First-principles data

Compound  Space group  Method  Density [g/cm³]  Energy above competing phases [meV/atom]  Cohesive energy [eV/atom]  States at Fermi level [per eV per atom]
Zn₂Pd₂Ca₃P₄  #164  DFT-r2SCAN  4.54  14  3.80  0.27